First-principles data

Task: estimate the r²SCAN+rVV10 result for Pca2₁ Hf₀.₅Zr₀.₅O₂ with Gd on 6.25% and Ta on 6.25% of the cation sites (stress-free, one quasi-random Hf14Zr14Gd2Ta2O64 cell).
Answer: crystallographic density 8.415 g/cm³ and effective polar phonon frequency 302 cm^-1

Task: estimate the r²SCAN+rVV10 result for Hf₀.₅Zr₀.₅O₂:Sr (3.12 cat%) in the monoclinic P21/c phase with compensating V_O on 1.56% of sites (clamped to the polar phase's (001) plane at +3% biaxial strain, in its own lowest orientation, one quasi-random Zr16Hf15SrO63 cell).
Answer: crystallographic density 7.651 g/cm³ and effective polar phonon frequency 332 cm^-1

Task: estimate the DFT (PBEsol) result for a random distribution of Os on the Si sublattice of cubic osmium monosilicide (space group Pm3̄m, cubic) (6.1 per 100 lattice sites, or 12% of the Si sites).
Answer: volumetric mass density 15.2 g/cm³ and (V − V_perfect)/V_perfect at equal number of lattice sites (uncertainty ≥ 0.5 pp) 2.6 %

Task: estimate the r²SCAN+rVV10 result for polar orthorhombic (Pca21) ZrO₂ with Yb on 6.25% of the cation sites and compensating vacancies on 1.56% of the O sites (stress-free, one quasi-random Zr30Yb2O63 cell).
Answer: crystallographic density 6.212 g/cm³ and effective polar phonon frequency 300 cm^-1

Q: What does r²SCAN+rVV10 give for wurtzite AlN with zirconium substituted on 6.25% of cation sites and a compensating cation-vacancy concentration of 2.08% of cation sites (stress-free, one quasi-random Al44Zr3N48 cell)?
A: The crystallographic density is 3.467 g/cm³, the effective polar phonon frequency perpendicular to the c axis is 653 cm^-1 and the effective polar-mode frequency along the c-axis is 521 cm^-1.

Q: What does DFT (PBEsol) give for a random distribution of H on the N sublattice of tetragonal ditungsten nitride (space group I4₁/amd, tetragonal) (12.0 per 100 lattice sites, or 36% of the N sites)?
A: The volumetric mass density is 18.0 g/cm³ and the (V − V_perfect)/V_perfect at equal number of lattice sites (uncertainty ≥ 0.5 pp) is -2.4 %.

Q: What does r²SCAN+rVV10 give for (La, Nb) co-doped monoclinic Hf₀.₅Zr₀.₅O₂ (P21/c) with 12.5% La and 12.5% Nb on the cation sites (stress-free, one quasi-random Hf12Zr12La4Nb4O64 cell) (remark: the monoclinic phase is strongly distorted)?
A: The crystallographic density is 7.458 g/cm³ and the effective polar phonon frequency is 300 cm^-1.

Task: estimate the r²SCAN+rVV10 result for wurtzite-structure GaN with 16.7% of its cation sites occupied by La ((0001) film at -3% biaxial strain, one quasi-random Ga40La8N48 cell).
Answer: crystallographic density 6.491 g/cm³, effective polar phonon frequency perpendicular to the c axis 476 cm^-1 and effective polar-mode frequency along the c-axis 454 cm^-1

Task: estimate the r²SCAN+rVV10 result for polar orthorhombic (Pca21) ZrO2 with Sr on 6.25% of the cation sites and compensating vacancies on 3.12% of the O sites, with the dopants filling adjacent cation planes in turn, normal to the polar phase's c axis (stress-free, Zr30Sr2O62 cell).
Answer: crystallographic density 5.885 g/cm³ and effective polar phonon frequency 281 cm^-1

Task: estimate the r²SCAN+rVV10 result for baddeleyite-type (P21/c) Hf₀.₅Zr₀.₅O₂ with 4.69% of O sites left empty and no charge compensation of the vacancies (stress-free, one quasi-random Hf16Zr16O61 cell).
Answer: crystallographic density 7.992 g/cm³ and effective polar phonon frequency 354 cm^-1

Q: What does r²SCAN+rVV10 give for polar orthorhombic (Pca21) HfO₂ with Al on 12.5% of the cation sites and compensating vacancies on 3.12% of the O sites ((001) film at -2% biaxial strain, one quasi-random Hf28Al4O62 cell) (remark: a more distorted form of the stress-free polar phase is lower)?
A: The crystallographic density is 9.938 g/cm³ and the effective polar phonon frequency is 305 cm^-1.

Task: estimate the DFT (PBEsol) result for Li lattice sites left vacant at random in cubic lithium aluminide (space group Fd3̄m, cubic) (6.2 per 100 lattice sites, or 12% of the Li sites).
Answer: volumetric mass density 1.77 g/cm³ and (V − V_perfect)/V_perfect at equal number of lattice sites (uncertainty ≥ 0.5 pp) -2.4 %